First-principles data

formula & symmetry & system & method & remark & result \\
\hline
TiV$_{6}$Mo$_{5}$ & Cmmm & - & PBEsol & without LO-TO splitting & highest zone-center phonon frequency 297 cm⁻¹ \\
Ru2Si & C2/m & (100) surface, 4.9 Å film & HSE06 & - & calculated band gap 0.00 eV \\
CsI$_{4}$(001) surface & P2$_{1}$/c & 10.2 Å thick film & r2SCAN & - & surface energy 0.08 J/m² \\
MoW$_{3}$O$_{12}$ & Cm & - & vdW-DF-C09 & doubtful & hole mass (harmonic mean over directions) 1.690 m_e \\
Bi$_{2}$Sb$_{2}$STe$_{5}$ & - & neutral Te vacancy (V$_{\mathrm{Te}}$) (site 3 of 5) in a sheet, cell size N$_{atoms}$ = 20 & HSE06@PBE & doubtful & electron affinity 4.27 eV \\
TiNbMo & P3m1 & Mn atom occupying a Mo lattice site (Mn$_{\mathrm{Mo}}$), sublattice concentration 1/9 & HSE06 & doubtful: it includes the strain energy of another functional's geometry & substitution energy 1.85 eV \\
Nb$_{2}$IrPd & P4/mmm & - & PET-MAD-S 1.6 (machine-learned potential) & - & elastic constant C44 102.4 GPa; Poisson's ratio (Hill average) 0.323; longitudinal speed of sound in a polycrystal 5.072 km/s; transverse speed of sound in a polycrystal 2.592 km/s; elastic Debye temperature 342.5 K \\
Ti2CoGa & P4/mmm & (110) surface, 3.9 Å film & HSE06 & - & density of states within about 0.2 eV of the Fermi level 0.520 states/eV per atom \\
YRu$_{2}$Zn$_{2}$C & P4/mmm & N atom occupying a C lattice site (N$_{\mathrm{C}}$), sublattice concentration 1/4 & AM05 & - & density of states within about 0.4 eV of the Fermi level 0.432 states/eV per atom \\
alpha-V2O5 & Pmmn & Bi substituting for V, 1 in 8 & AM05 & doubtful: it includes the strain energy of another functional's geometry & substitution energy 6.59 eV \\
FeRh$_{4}$Co & Pmmm & neutral Rh vacancy (V$_{\mathrm{Rh}}$) (next to 4 Co and 8 Rh), cell size N$_{atoms}$ = 48 & r2SCAN & doubtful & net spin moment of the cell 5.454 μB \\
Ca$_{2}$Cu$_{3}$(10$\bar{1}$0) surface & P$\bar{3}$m1 & 10.6 Å thick film & r2SCAN & doubtful & density of states within about 0.2 eV of the Fermi level 0.596 states/eV per atom \\
Sc$_{4}$AsS$_{3}$(100) surface & I4/mmm & 5.2 Å thick film & r2SCAN & - & work function 3.19 eV \\
Ru4Ni3 & C2/m & (001) surface, 15.2 Å film & HSE06 & doubtful: it includes the strain energy of another functional's geometry & surface energy 2.64 J/m² \\
Ti2TaNbC4 & Pmmm & neutral Nb vacancy, 32-atom cell, from the pure elements & r2SCAN & - & formation energy 6.47 eV \\
Rb5H3Cl2 & C2/m & (100) surface, 6.2 Å film & PBEsol & - & ionization potential 3.44 eV \\